compound	symmetry	method	result	observed
YMgAu	P-62m	GGA-PBE	mass per unit volume 7.48 g/cm³; formation energy with respect to competing phases -56 meV atom⁻¹; atomization energy per atom 3.62 eV per atom; density of states at the Fermi level 0.75 per eV per atom	-
Br2 F2 Ga1 Na1	Cmcm	r²SCAN	mass per unit volume 3.64 g/cm³; formation energy with respect to competing phases 53 meV atom⁻¹; atomization energy per atom 3.46 eV per atom	-
Sb2 Tc1	Pnnm	r²SCAN+rVV10	volume 22.2 Å³ per atom	-
L21 CuAuZn$_2$	-	r²SCAN	net spin moment 0.00 μ_B/atom	-
Ba1 C2 Ni1	Amm2	r²SCAN+rVV10	computed band gap E$_g$ 0.41 eV	-
Cl6 Fe1 K2	Fm$\bar{3}$m	r²SCAN+U+rVV10	mass per unit volume 2.63 g/cm³; formation energy with respect to competing phases 38 meV atom⁻¹; density of states at the Fermi level 0.44 per eV per atom	-
CsSr2InCl6	R3	HSE06	computed band gap E$_g$ 4.75 eV	-
Mg2MnN3	Cmc21	GGA-PBE	computed band gap E$_g$ 0.15 eV	-
Al1 Li2 Mg1	F$\bar{4}$3m	GGA-PBE	volume 18.2 Å³ per atom	-
H6 Li2 Mn1 O6	P31c	r²SCAN+rVV10	formation energy -1.50 eV per atom	-
Ruddlesden-Popper Sr2TiO4	I4/mmm	r²SCAN	mass per unit volume 5.01 g/cm³; formation energy with respect to competing phases -11 meV atom⁻¹; atomization energy per atom 6.15 eV per atom	density 4.7 g/cm³
Gd1 O6 Sc1 Y2	P$\bar{1}$	GGA-PBE	site magnetic moment (max.) 6.78 μB; magnetic polarization J 0.00 T; ferromagnetic stabilization energy relative to the lowest competing magnetic order -4 meV per magnetic atom	-
Ca4MgCdP4	Cm	HSE06	net spin moment 0.00 μ_B/atom	-
F2 Ir1 O1	C2/c	r²SCAN	formation energy -1.24 eV per atom	-
CaCrO3	Pnma	r²SCAN+U	mass per unit volume 4.44 g/cm³; formation energy with respect to competing phases 46 meV atom⁻¹	-
Nb2O2N	P-3m1	the learned potential PET-MAD, at its own relaxed structure and not DFT's	MLIP-relaxed volume 11.72 Å³ per atom; formation energy ΔE$_f$ with structures relaxed and evaluated by a machine-learned interatomic potential -2.021 eV per atom; ΔE$_{MLIP}$ vs. competing phases (all phases MLIP-relaxed) 187 meV atom⁻¹	-